DFT results

Formula & System & Method & Lowest zone-center optical phonon frequency (negative if imaginary) [cm-1] \\
\hline
zinc-blende Si$_{0.5}$Ge$_{0.5}$ & +2.4% biaxial strain in the (110) plane & r2SCAN & 394.3 \\